- Hf2TaSe4Te2 [C2/m], sheet, 2 layers: r2SCAN+D3(BJ) density of states within about 0.2 eV of the Fermi level 0.347 states/eV per atom
- W$_{3}$Cr [Fm$\bar{3}$m], (110) slab, 8.7 Å thin film: SCAN+rVV10 (remark: doubtful) density of states within about 0.2 eV of the Fermi level 0.893 states/eV per atom
- CuGePSe [R3m], (11$\bar{2}$0) slab, 5.8 Å thin film: DFT-LDA density of states within about 0.2 eV of the Fermi level 0.486 states/eV per atom
- ordered MnP$_{0.5}$As$_{0.5}$ [Pmn2$_{1}$]: r2SCAN meta-GGA density of states within about 0.2 eV of the Fermi level 0.463 states/eV per atom, spin polarisation near the Fermi level -13.04 %, largest spin moment on one atom 2.099 μB
- CaNi$_{4}$Si$_{2}$ [P4$_{2}$/mnm], (001) slab, 7.2 Å thin film: DFT (PBEsol) density of states within about 0.2 eV of the Fermi level 0.613 states/eV per atom
- SrNiCuSi [R3m]: HSE06 hybrid DFT density of states within about 0.2 eV of the Fermi level 0.356 states/eV per atom, mean Fermi velocity 6.892 10⁵ m/s
- V5Mo [C2/m], (010) surface, 8.5 Å film: optB88-vdW density of states within about 0.2 eV of the Fermi level 1.329 states/eV per atom
- TiZn$_{3}$ [P6$_{3}$/mmc]: N12-SX density of states within about 0.2 eV of the Fermi level 0.324 states/eV per atom
- Y$_{2}$Al [Pnma], (001) slab, 4.7 Å thin film: optB88-vdW (remark: doubtful: the average over energy may be far from the value at the Fermi level itself, and can even change the other way) density of states within about 0.2 eV of the Fermi level 1.128 states/eV per atom
- NbPd$_{2}$, (110)-oriented film, around 9 angstroms thick, outermost niobium swapped out for hafnium: HSE12s density of states within about 0.2 eV of the Fermi level 0.440 states/eV per atom
- CoCu3Al6 [P3m1]: HSE06 hybrid DFT density of states within about 0.2 eV of the Fermi level 0.146 states/eV per atom
- BaTiH$_{4}$ [R$\bar{3}$m], (11$\bar{2}$0) slab, 6.9 Å thin film: BLYP density of states within about 0.2 eV of the Fermi level 0.384 states/eV per atom
- Zr$_{8}$Au [I4/mmm], (100) slab, 19.1 Å thin film: HSE06 hybrid DFT density of states within about 0.2 eV of the Fermi level 0.833 states/eV per atom
- Au$_{5}$Zn$_{2}$Al$_{2}$ [C2/m], (001) slab, 15.5 Å thin film: HSE12s density of states within about 0.2 eV of the Fermi level 0.218 states/eV per atom
- Cu$_{6}$Al [R$\bar{3}$m]: HSE06 hybrid DFT density of states within about 0.2 eV of the Fermi level 0.233 states/eV per atom
- CuZn$_{3}$Ga [Cmcm], (010) slab, 17.2 Å thin film: DFT-LDA density of states within about 0.2 eV of the Fermi level 0.265 states/eV per atom
- Y3N2 [R-3m], (11-20) surface, 5.2 Å film: HSE03 density of states within about 0.2 eV of the Fermi level 0.654 states/eV per atom
- Sr$_{3}$In$_{4}$Ge$_{2}$ [C2/m], (110) slab, 4.3 Å thin film: HSE06 hybrid DFT density of states within about 0.2 eV of the Fermi level 0.463 states/eV per atom
- NbW2Mo [Immm], (010) surface, 6.7 Å film: HSE06 hybrid DFT density of states within about 0.2 eV of the Fermi level 0.789 states/eV per atom
- Ti$_{3}$VTe$_{8}$ [R$\bar{3}$m], 2D sheet, 1 monolayer: HSE12 density of states within about 0.2 eV of the Fermi level 0.146 states/eV per atom, spin polarisation near the Fermi level 17.12 %, largest spin moment on one atom 2.019 μB
- IrRh$_{4}$Al$_{5}$ [P4/mmm], (101) slab, 11.7 Å thin film: r2SCAN meta-GGA density of states within about 0.2 eV of the Fermi level 0.399 states/eV per atom
- ordered ScSe$_{0.5}$S$_{0.5}$ [R3m]: HSE06 hybrid DFT density of states within about 0.2 eV of the Fermi level 0.136 states/eV per atom
- BaZnGe$_{3}$ [I4mm]: EV93 density of states within about 0.2 eV of the Fermi level 0.317 states/eV per atom
- TaPt$_{2}$Se$_{3}$Te$_{3}$ [Cm], (010) slab, 5.8 Å thin film: r2SCAN meta-GGA density of states within about 0.2 eV of the Fermi level 0.438 states/eV per atom
- WPt$_{5}$ [Cmmm], (100) slab, 3.9 Å thin film: DFT (PBEsol) density of states within about 0.2 eV of the Fermi level 0.904 states/eV per atom
- Ca2Pd2Bi [C2/c]: vdW-DF density of states within about 0.2 eV of the Fermi level 0.444 states/eV per atom
- Au6Cu7 [R-3m], (10-11) surface, 12.6 Å film: DFT-LDA (remark: doubtful) density of states within about 0.2 eV of the Fermi level 0.323 states/eV per atom
- Ti$_{3}$Nb$_{3}$Ge$_{2}$Si [P$\bar{6}$2m], (10$\bar{1}$0) slab, 17.7 Å thin film: r2SCAN+SOC density of states within about 0.2 eV of the Fermi level 0.582 states/eV per atom
- Ta4FePt [P4/mcc], (101) surface, 7.9 Å film: DFT (PBEsol) density of states within about 0.2 eV of the Fermi level 1.050 states/eV per atom
- Si$_{4}$C$_{3}$Sn [R3m], (11$\bar{2}$0) slab, 5.0 Å thin film: DFT (PBEsol) density of states within about 0.2 eV of the Fermi level 0.225 states/eV per atom
- SrMgPdAg [R3m]: HSE06 hybrid DFT density of states within about 0.2 eV of the Fermi level 0.342 states/eV per atom, mean Fermi velocity 8.708 10⁵ m/s
- Zr4WZn3 [P4/mmm]: r2SCAN+SOC density of states within about 0.2 eV of the Fermi level 0.603 states/eV per atom